ordered W0.2Mo0.8C (Amm2), neutral W-on-Mo antisite defect (site 1 of 2), supercell size: 30 atoms, reference: pure elements by DFT-PBEsol => E_form -0.04 eV
As2FeAlO6 (R3m), neutral As-on-Fe antisite defect, supercell size: 40 atoms, reference: pure elements by DFT-PBEsol (remark: doubtful) => E_form 1.12 eV
GaSc3O6 (R-3), neutral Ga vacancy, supercell size: 40 atoms, reference: pure elements by r2SCAN+D3(BJ)-ATM (remark: doubtful: it includes the strain energy of another functional's geometry) => E_form 10.61 eV
AlAs (I-4m2), neutral Cu at an interstitial site, As-rich chemical potentials, 32 atoms per supercell, biaxial ε_∥ = +1.5% in (001) by PET-OMat-S (machine-learned potential) => E_form 1.40 eV
ZrCo2 (Fd-3m), neutral N at an interstitial site, 24-site supercell, μ_Co at the Co-rich limit by DFT-PBEsol => E_form -0.34 eV
ordered InAs0.5Sb0.5 (R-3m), neutral As vacancy, supercell size: 28 atoms, reference: pure elements by DFT-PBE => E_form 0.46 eV
SiO2 (I-4), neutral Si vacancy, 36-site supercell, μ_O at the O-rich limit by RPBE (remark: doubtful: it includes the strain energy of another functional's geometry) => E_form 5.27 eV
HfSnS4 (Imma), neutral Hf-on-Sn antisite defect, supercell size: 24 atoms, reference: pure elements by PET-OMat-S+D3(BJ) (machine-learned potential) => E_form -3.60 eV
Ge5Si2C (P3m1), neutral Ge vacancy (site 3 of 5), supercell size: 32 atoms, reference: pure elements by LAK (remark: doubtful: it includes the strain energy of another functional's geometry) => E_form 2.59 eV
GaAl2N3 (P3m1), neutral N vacancy (next to 1 Al and 3 Ga), supercell size: 24 atoms, reference: pure elements by DFT-PBEsol => E_form 3.76 eV
PbSb4Te7 (P-3m1), neutral Sb vacancy (site 2 of 2), 36-atom cell, from the pure elements by DFT-r2SCAN (remark: doubtful: it includes the strain energy of another functional's geometry) => E_form 1.91 eV
NbCo2 (Fd-3m), neutral Nb vacancy, 24-atom cell, Co-rich by RPBE (remark: doubtful: it includes the strain energy of another functional's geometry) => E_form 1.47 eV
LiSr4Mg (I422), neutral Mg vacancy, supercell size: 24 atoms, reference: pure elements by DFT-PBEsol => E_form 0.50 eV
ordered Hf0.5Zr0.25Ti0.25O2 (Cmm2), neutral Li at an interstitial site, supercell size: 24 atoms, reference: pure elements by MACE-MPA-0 (machine-learned potential) => E_form -1.29 eV
Ta5As4 (I4/m), neutral Ta vacancy (13-fold site), 27-atom cell, As-rich by DFT-PBE (remark: doubtful: it includes the strain energy of another functional's geometry) => E_form 1.65 eV
ordered In0.5Ga0.5AlO3 (Cm), neutral interstitial O, supercell size: 30 atoms, reference: pure elements by LAK (remark: doubtful: it includes the strain energy of another functional's geometry) => E_form 2.20 eV
BiSbO4 (Cmmm), neutral O vacancy (2-fold site), supercell size: 24 atoms, reference: pure elements by MACE-MPA-0 (machine-learned potential) => E_form 2.57 eV
CoSb3 skutterudite, neutral Sb vacancy, 32-site supercell, μ_Sb at the Sb-rich limit by DFT-r2SCAN => E_form 2.91 eV
In2Al2P3As (Amm2), neutral In-on-Al antisite (next to 4 P), 32-atom cell, from the pure elements by DFT-PBE => E_form 0.67 eV
vacancy-ordered double perovskite Rb2SnCl6 (Fm-3m), neutral Rb vacancy, supercell size: 36 atoms, reference: pure elements by DFT-PBEsol => E_form 5.40 eV
ordered Sn0.0625Ge0.9375 (P3m1), neutral interstitial Sn, 48-site supercell, μ_Sn at the Sn-rich limit by DFT-PBE (remark: doubtful: it includes the strain energy of another functional's geometry) => E_form 2.89 eV
Sr2ZrSnO6 (I4/m), neutral Sr vacancy, supercell size: 30 atoms, reference: pure elements by optB88-vdW (remark: doubtful: it includes the strain energy of another functional's geometry) => E_form 9.49 eV
SbTe2I (Pmma), neutral I vacancy, 32-atom cell, from the pure elements by DFT-PBEsol (remark: doubtful) => E_form 1.52 eV
ordered Mg0.5Cd0.5Al2O4 (F-43m), neutral O vacancy (next to 3 Al and 1 Cd), supercell size: 28 atoms, reference: pure elements by MACE-MPA-0 (machine-learned potential) => E_form 5.14 eV